{"compound": "gallium(III) antimonide", "space_group": "F-43m, no. 216", "system": "pure shear stress on the (110) plane in the [1-10] direction", "method": "r2SCAN", "stored elastic energy under 21% shear deformation [meV/atom]": 90.8, "stored elastic energy under 24.5% shear deformation [meV/atom]": 119.5, "stored elastic energy under 28% shear deformation [meV/atom]": 149.8, "stored elastic energy under 31.5% shear deformation [meV/atom]": 181.0, "stored elastic energy under 35% shear deformation [meV/atom]": 212.1, "stored elastic energy under 38.5% shear deformation [meV/atom]": 243.6}